When the reaction C6H6N* + H* → aniline at a full inhibitor layer of aniline (bound by aniline + OH* → C6H6N* + H2O; 4.5 per nm²) on amorphous Al2O3 film surface with an areal OH density of 7.2/nm² (1.11 nm² cell) is calculated with r2SCAN+rVV10 (remark: one patch of a glass that a learned potential made; the slab has a lower form), the d_TS(H–N) of the bond formed in the reaction is 1.53 Å, the O–H separation at the saddle point for the bond that breaks is 1.13 Å, the N–Al separation at the saddle point for the bond that breaks is 1.94 Å, the lower bound on the imaginary frequency along the reaction coordinate at the transition state is 356 cm⁻¹ and the ZPE correction to E_a is -0.07 eV. We ran r2SCAN+rVV10 on the reaction Si-H* + Hf(NEtMe)4 → Si-Hf(NEtMe)3* + HNEtMe (ligand exchange on a hydrogen-ended surface) on Si(100)-(2×1), with one H on each dimer atom (1.18 nm² cell) (remark: crowded by its periodic images) and found that its d(H–N) at the TS (bond formed) is 1.31 Å, its d(Hf–Si) at the TS (bond formed) is 4.38 Å, its R(Si-H) in the transition-state geometry, bond broken is 1.84 Å, its R(Hf-N) in the transition-state geometry, bond broken is 2.18 Å and its ν_i(TS), lower bound is 926 cm⁻¹. When the reaction O-H* + O-Hf(NEt2)3* → (O)2Hf(NEt2)2* + HNEt2 (later ligand exchange; following O-H* + Hf(NEt2)4 → O-Hf(NEt2)3* + HNEt2; the grafted Hf is bonded to one O of the surface) on amorphous SiO2 with 4.1 OH per nm² (1.45 nm² cell) is calculated with r2SCAN+rVV10 (remark: one patch of a glass that a learned potential made), the d(H–N) at the TS (bond formed) is 1.45 Å, the d(Hf–O) at the TS (bond formed) is 2.54 Å, the R(O-H) in the transition-state geometry, bond broken is 1.10 Å, the R(Hf-N) in the transition-state geometry, bond broken is 2.14 Å and the ν_i(TS), lower bound is 308 cm⁻¹. When the reaction N-H* + SiH(NMe2)3 → N-SiH(NMe2)2* + HNMe2 (SiH(NMe2)3 = tris(dimethylamino)silane) on amorphous Si3N4 with 4.3 NH2 and 4.3 NH per nm² (1.16 nm² cell) is calculated with r2SCAN+rVV10 (remark: one patch of a glass that a learned potential made; the slab has a lower form), the d_TS(H–N) of the bond formed in the reaction is 1.22 Å, the d_TS(Si–N) of the bond formed in the reaction is 2.29 Å, the N–H separation at the saddle point for the bond that breaks is 1.37 Å, the Si–N separation at the saddle point for the bond that breaks is 1.86 Å, the lower bound on the imaginary frequency along the reaction coordinate at the transition state is 1050 cm⁻¹ and the zero-point correction to the TS energy referenced to the separated reactants is -0.03 eV.